First-principles data

formula; symmetry; functional; density of electronic states g(E) within roughly 0.2 eV on either side of the Fermi level [states/eV per atom]
SnGe₅; Imm2; PBE+D3(BJ); 0.030